First-principles data

Formula; Symmetry; Case; Theory; Remark; Result
In-Ga-Zn oxide (amorphous, 1:1:2 metal atomic ratio); -; "O vacancy (charge +1; the missing O was bonded to 1 In, 1 Ga and 2 Zn; nearest metals Ga at 1.9 Å, Zn at 1.9 Å, In at 2.1 Å, Zn at 2.4 Å and In at 3.3 Å)"; DFT (r2SCAN); "not checked against measurements; a learned potential made the glass; it may ionize in a larger cell; this form is never the stable one in HSE06"; "In, Ga and H hyperfine-induced ESR width (SD of the full spectrum about its centre) 45.8 mT; standard deviation of the full EPR spectrum due to In, Ga and H hyperfine splittings excluding the largest-contributing nucleus 21.8 mT; participation ratio P of the spin distribution (~160-atom cell, whole cell = 1) 0.067"
the reaction SiClF* → SiCl* + F* on Ni/Si-terminated NiSi(111); -; -; harmonic transition-state theory on RPBE//rev-vdW-DF2; the surface itself rearranges; "log10 of the rate constant of the forward reaction in s⁻¹ at 200 °C 6.0; log10 of the rate constant of the forward reaction in s⁻¹ at 300 °C 7.1; log10 of the rate constant of the forward reaction in s⁻¹ at 400 °C 7.9; lg(k_rev/s⁻¹) at 300 °C, site-normalised, unit coverages 0.8"
wurtzite GaN with Gd on 8.33% of the cation sites; -; (0001) film at -1% biaxial strain, one quasi-random Ga44Gd4N48 cell; DFT (PBEsol); the same calculation in r2SCAN+rVV10 missed its lab check; "εxx^∞ (x ⊥ c) 6.07; εzz^∞ (z ∥ c) 6.31"
parallel bilayer of boron phosphide on MoS2 sliding from AbA Bc to AbA Ca stacking; -; stacking written from the bottom layer up, anion sites capitalized, lattice mismatch fully accommodated by strain; rev-vdW-DF2; not checked against measurements; unit cell length a 3.188 Å
non-crystalline InGaZnO4 formed by cooling at 3 kelvin per picosecond; -; O atom (neighbours Ga at 1.80 Å (which has 4 O), Zn at 1.99 Å (4 O), In at 2.16 Å (6 O)), quenched sample no. 2, free of defects, convolved with a 1 eV broadening function, energies calibrated on the observed peak of ZnO; r2SCAN with a full core hole; "such values missed their lab check; a learned potential made the glass"; "oxygen K-edge photoabsorption onset (defined by σ reaching 0.25 Mb) 532.13 eV; spectral centroid Ec of the oxygen K-edge absorption in the range 528 to 548 eV 538.49 eV; O K-edge XANES peak energy (peak 1 of 3) 534.0 eV; photon energy of O K-edge absorption peak 2 of 3 537.7 eV; O K-edge absorption peak energy (3rd of 3 peaks) 546.4 eV"
silicon (Si); Fd-3m; cleavage through a sheet of interstitial He in the (111) plane, He coverage 1.95 atoms nm⁻² or 1 per 4 primitive 1×1 cells, no net cell charge, cleavage through a 2.36 Å interlayer gap; PBEsol on rescaled r2SCAN geometries; "not checked against measurements; may depend on the slab's thickness; less certain, as the guest may lift the face's reconstruction"; "change in relaxed cleavage energy per helium atom (energy of segregation from the crystal to the cleaved surface, negative means embrittlement) -1.03 eV; change in relaxed work of separation ΔW_sep/W_sep,0 relative to the pure crystal -11.3 %; Griffith work of fracture after relaxation (both fracture surfaces together) 2.51 J/m²"
Ti5Si3; P63/mcm; Ta on Ti's site, the lowest of the inequivalent sites, rich limits set by the pure elements or spontaneous vacancies, ignoring other compounds; optB86b-vdW on r2SCAN geometries; not checked against measurements; "heat of solution of bulk tantalum at the Ti-rich limit 0.33 eV; heat of solution of bulk tantalum at the Si-rich limit -0.91 eV"
splitting of adsorbed CH into adsorbed carbon and adsorbed H on Si-terminated NiSi2(111); -; -; optB88-vdW//rev-vdW-DF2; not checked against measurements; ΔEr (each adsorbed species calculated separately) 0.96 eV
Ru(0001), with a quarter layer of O in hcp hollows (2×2); -; "surface Ru atom (bonded to O and 9 Ru, and to C of the adsorbate; 1.0 Å below the adsorbate-free surface's top heavy atom; one of 2 alike) beside reacted AlMe3 (split into C2H6Al (on O and Ru) and CH3 (on Ru)), coverage 0.99 per nm²"; r2SCAN ΔSCF on r2SCAN+rVV10 geometries; "its lab check passed, but had no case like this; other products may be lower"; "ruthenium 3d5/2 electron binding energy below the Fermi level after calibration against a single experimental peak 280.10 eV; ΔBE(Ru 3d5/2) vs. the substrate peak 0.11 eV; Ru 3d5/2 initial-state shift vs. the substrate line 0.18 eV; final-state contribution to the Ru 3d5/2 core-level shift relative to the substrate peak -0.07 eV"
AlHBr/Mo(110); -; -; optB88-vdW//rev-vdW-DF2; "the same calculation in rev-vdW-DF2 missed its lab check; a bond is so stretched that an adsorbate may be little more than its pieces; some starts fell apart, so it may be short-lived"; E_f relative to Al(s) and HBr(g) -2.94 eV
In-Ga-Zn oxide (amorphous, 2:1:2 metal atomic ratio); -; "Zn atom (neighbours O at 1.90 and 1.98 Å; H at 1.61 Å; nearest metal In at 2.82 Å; 1.61 Å from the defect) at an O vacancy holding one H (charge 0; as H on metal; the missing O was bonded to 2 In and 1 Zn; nearest metals Zn at 1.8 Å, In at 2.1 Å, In at 2.4 Å, Zn at 2.9 Å and Ga at 3.6 Å)"; LAK on r2SCAN geometries; "a learned potential made the glass; this form is never the stable one in HSE06"; "s-orbital spin population in the atom's PAW sphere 0.030 electrons; spin-up minus spin-down p occupancy of the atom's PAW sphere 0.059 electrons; local d spin magnetization in the PAW sphere 0.010 electrons"
HfSiO4; I41/amd; Ge on Hf's site, charge -1, spin 1/2, about C2v symmetry, nucleus: O with 1 Si at 1.60 Å and 1 Hf at 2.01 Å, 2.64 Å from the atom with the most spin, mean of 2 alike; hybrid DFT (HSE06); this charge is never the stable one; "¹⁷O A_iso -10.1 MHz; ¹⁷O axial hyperfine parameter b with A∥ = a + 2b -4.21 MHz; ¹⁷O CQ -3.46 MHz; asymmetry parameter of the electric-field-gradient (EFG) tensor 0.02; net spin within the atom's Voronoi cell 0.029 electrons; s-orbital spin population in the atom's PAW sphere 0.001 electrons"
gallium arsenide (GaAs); F-43m; recoiling As atom, 144-atom simulation box at 0 K, one trajectory at recoil energy 27.1 eV, 4 bonded Ga neighbours, knock-on direction tilted approx. 3° from [110] and 33° from the direction towards one of them, As atom 4.0 Å forward along the recoil axis and 0.2 Å off it; HSE06 on r2SCAN geometries; not checked against measurements; E_stored (relaxed defect configuration) 8.94 eV
aqueous etch step in which acetic acid breaks the W-O bond of the WO3 model cluster WO2(OH)-OWO2OH; -; pathway with the entering group first bound to the metal, at 1 M etchant with 3 more explicit waters; r2SCAN-D4/SMD//B3LYP-D4; "this method missed its lab check; no saddle was found, so a constrained structure stands in for it; includes the metal's uptake of water; the metal may hold too few waters; forms with a further bridge, which can be much lower, were left out"; ΔG(separated reactants → W-O cleavage TS3) at 25 °C 11.1 kJ/mol
polar orthorhombic (Pca21) HfO2 with Al on 12.5% of the cation sites and F on 6.25% of the anion sites; -; stress-free, one quasi-random Hf28Al4O60F4 cell, lowest unconstrained path found for polarization reversal in 32 formula units; HSE06 on r2SCAN+rVV10 geometries; a more distorted form of the stress-free polar phase is lower; calculated energy gap (at the transition state) 6.1 eV
molybdenum disilicide (MoSi2); I4/mmm; free-standing 0.59 nm thick (101) film, 6 atomic layers thick, terminated on each side by Si 0.99 Å above the next Mo plane before relaxation, ordered top-side F adsorption at 7.4×10¹⁴ atoms/cm²; RPBE on rescaled r2SCAN geometries; -; electronic density of states D(EF) per atom of the conducting material 0.341 states/(eV atom)
zinc blende AlN with Y on 50% of the cation sites; -; stress-free, one quasi-random Al24Y24N48 cell; HSE06 on r2SCAN+rVV10 geometries; not checked against measurements; "valence band edge relative to the wurtzite VBM, with levels aligned at the anions -0.07 eV; ΔEc relative to wurtzite (anion-aligned) -0.08 eV"
a-In-Zn-O (cation ratio In:Zn = 1:1); -; "In atom (neighbours O at 2.11, 2.12, 2.15, 2.19, 2.24 and 2.36 Å; nearest metal In at 3.12 Å; 2.94 Å from the defect) at interstitial H (charge +1; as a hydroxyl; nearest metals Zn at 2.5 Å, Zn at 2.5 Å, In at 2.8 Å, In at 2.9 Å and In at 3.1 Å)"; DFT (r2SCAN); "not checked against measurements; a learned potential made the glass; without the cell's charged background, about 0.2 eV higher per unit of positive charge; with the core hole its sign may differ"; "initial-state In 1s core-level shift (CLS) from the mean In binding energy in the defect-free film -0.01 eV; initial-state In 1s core-level binding energy shift relative to the same atom in the defect-free structure 0.26 eV"
niobium disilicide (NbSi2); P6_422; (11-20) surface plane, outer planes as cut: Si2/Nb2Si2/NbSi2/Si2 at depths of 0.0/0.1/1.3/2.4 Å; optB88-vdW//rev-vdW-DF2; not checked against measurements; surface energy 2.0 J/m²
gaseous WCl5(NH2); -; name: amidopentachlorotungsten; binary-encounter-Bethe (BEB) theory on Hartree-Fock orbitals with an ωB97M-V threshold; "not checked against measurements; Hartree-Fock's electronic state may differ from DFT's"; "total electron impact ionisation cross-section at 100 eV 20.5 Å²; total electron impact ionisation cross-section at 200 eV 16.2 Å²; total electron impact ionisation cross-section at 500 eV 9.41 Å²; total electron impact ionisation cross-section at 1000 eV 5.69 Å²"
monoclinic β-Ga2O3 (C2/m) with 4.17% of the Ga atoms replaced by Mo (1.6×10²¹ cm⁻³); -; charge-neutral periodic doping, site bonded to 6 oxygen atoms, cell fixed to the undoped r2SCAN lattice, no spin-orbit interaction; LAK on r2SCAN geometries; not checked against measurements; "doping-induced valence band edge shift (aligned at the host cores) -0.033 eV; spectral weight retained by the valence band edge 98 %; Mo-projected weight of the valence-band edge 0.1 %; VBM spin splitting (minority − majority) 0.021 eV; EC(doped) − EC(undoped) with the host cores aligned 0.131 eV; spectral weight retained by the conduction band edge 96 %"
gaseous AgCl(PH3); -; name: chloro(phosphine)silver; ωB97M-V without VV10//ωB97X-D3(BJ); -; permanent electric dipole moment 8.63 D
freestanding Hf0.5Zr0.5O2 membrane with (001) faces and 6 cation layers, derived from the monoclinic P21/c polymorph; -; Hf/Zr in alternate layers, double-sided adsorption, 2 H2O per side, cell area 27 Å²; r2SCAN+rVV10; "not checked against measurements; sensitive to the arrangement of H"; "avg. O bond length (O CN = 2, higher-E_vac side) 2.04 Å; Bader charge averaged over O atoms bound to 2 cations on the face of higher vacuum level -1.28 e; avg. O bond length (O CN = 3, higher-E_vac side) 2.10 Å; Bader charge averaged over O atoms bound to 3 cations on the face of higher vacuum level -1.31 e; mean d(cation–OH) for OH bonded to 2 cations on the face with higher E_vac 2.19 Å; average partial charge (Bader) on OH attached to 2 cations on the face where the vacuum level is higher -0.70 e"
gas-phase dissociative ionization e⁻ + HiPr-fmd → CH3CHNHCHNCH(CH3)2⁺ + CH3 + 2 e⁻; -; parent molecule: N,N'-diisopropylformamidine; ωB97M-V//ωB97X-D3(BJ); -; 0 K thermochemical threshold energy 9.18 eV
zincblende Si0.5Ge0.5; F-43m; vacancy-vacancy pair (V_{Si}–V_{Si}), ordered alloy, total magnetic moment 1 μB for q = +1 and 0 μB for q = 0; DD-r2SCAN; "the same atoms are lower as another defect; it has rearranged away from the named sites; the spin is unsure; may be a broken-symmetry spin state"; "offset ΔQ of the potential energy curve minima for charge states +1 and 0 1.96 amu^½ Å; maximum displacement of any atom between the q = +1 and q = 0 geometries 0.10 Å"
scandium trialuminide (Al3Sc); Pm-3m; fluorine interstitial (F_{i}); DFT (PBEsol); not checked against measurements; "ΔEf relative to the most stable F site (Al-rich limit set by E_f = 0 for a native defect) 0.90 eV; ΔEf relative to the most stable F site (Sc-rich limit set by E_f = 0 for a native defect) 0.32 eV; formation energy relative to the most stable F site, at the midpoint of the chemical potential range 0.00 eV"
β-silicon nitride; P6_3/m; platinum incorporated on the silicon sublattice (Pt_{Si}), spin-polarized, total moment 1 μB at charge state +1 and 0 μB at charge state 0; HSE06 + one-dimensional multiphonon theory; "depends on where the coupling is taken; such values missed their lab check badly, and real capture can be far faster"; "hole-capture cross section of the 0 charge state at room temperature, direct multiphonon process 9.4e-16 cm²; hole-capture cross section of the 0 charge state at 150 K, direct multiphonon process 1.2e-15 cm²; hole-capture cross section of the 0 charge state at 450 K, direct multiphonon process 8.3e-16 cm²; Cp (300 K, direct multiphonon capture, defect charge q = 0 before capture) 1.1e-08 cm³/s; activation energy of the hole capture cross section near 300 K for charge state 0 -0.01 eV"
wurtzite zinc oxide; P6_3mc; scandium incorporated on the zinc sublattice (Sc_{Zn}), best-case growth conditions for incorporation, μ_Sc = -4.73 eV and μ_Zn = 0 eV with the elemental standard states as zero; r2SCAN with HSE06 band edges; not checked against measurements; "formation energy (charge +1, Fermi level at VBM) -1.89 eV; formation energy with the Fermi level at midgap -0.62 eV"
single Rh atom on free-standing graphene with a divacancy, 4 rim atoms replaced by N and O in turn; -; at the first-order saddle point of the penetration path; r2SCAN+rVV10; -; "absolute out-of-plane displacement from the sheet mid-plane 0.85 Å; QB(Rh) 0.73 e; shortest Rh-N distance 2.04 Å; shortest Rh-O distance 2.14 Å; deformation energy of the sheet 0.52 eV"
lone vanadium atom on a free-standing one-layer 1H-WSe2 membrane with one missing Se atom in the top face; -; at the first-order saddle point of the penetration path; r2SCAN+rVV10; -; "atom height above the monolayer mid-plane 0.60 Å; QB(V) 0.97 e; V magnetic moment (Hirshfeld) 0.56 Bohr magnetons; M_tot 1 Bohr magnetons; shortest V-W distance 2.38 Å; shortest V-Se distance 2.47 Å"
bare (111) face of platinum; -; reaction HfI4 → HfI3* + I*, at a gas pressure of 10 Pa, in a 1.07 nm² simulation cell; transition-state theory on rev-vdW-DF2//r2SCAN+rVV10; "this method missed its lab check on sticking probabilities; its electronic state is in doubt"; "Arrhenius activation energy Ea with the adsorbed state as initial state, T = 250 °C 0.10 eV; log10 of the rate constant from the adsorbed state in s⁻¹ at 250 °C 11.2; log10 of the reverse rate constant in s⁻¹ at 250 °C 9.2; log10 of forward reaction events per site per second at 250 °C, disregarding the reverse reaction 3.9"
gas-phase oxidative addition CoCp(CO) + NH3 → CoH(NH2)Cp(CO); -; -; ωB97M-V//ωB97X-D3(BJ); this method missed its lab check on activation energies; ΔH‡(298 K) relative to separated reactants on the singlet surface 104.3 kJ/mol